Simulation summary

Calculations on W3TaSSe7 (space group P3m1) (under uniaxial strain of -1% in the [11-20] direction) with vdW-DF-cx yield a DOS near E_F (about ±0.4 eV) of 0.200 states/eV per atom.